KAgTe in P-6m2 by DFT (PBEsol) -> B_0 28 GPa
SrMg4Ge3 in P4/mmm by DFT (r2SCAN) -> B_0 54 GPa
CuAu2Fe in P4/mmm by EAM (force field) -> B_0 146 GPa
GaNb2AlSb2 in P-4m2 by DFT (PBEsol) -> B_0 128 GPa
Nb2TiC2 in R-3m by MACE-MPA-0 (machine-learned potential) -> B_0 271 GPa
CoMo3 in Pm-3n by DFT (PBEsol) -> B_0 270 GPa
RhKS2 in P-3m1 by PET-MAD-S 1.6 (machine-learned potential) -> B_0 68 GPa
Sn2CuTi6 in P-62m by MACE-MPA-0 (machine-learned potential) -> B_0 117 GPa
Cu2YP2 in P-3m1 by PET-MAD-S 1.6 (machine-learned potential) -> B_0 101 GPa
Zr2Ru3Si in P-3m1 by PET-OMAD-S (machine-learned potential) -> B_0 211 GPa
Cu3CrAs2 in P-4m2 by DFT (PBEsol) -> B_0 124 GPa
CuKTe in P-6m2 by PET-OMat-S (machine-learned potential) -> B_0 28 GPa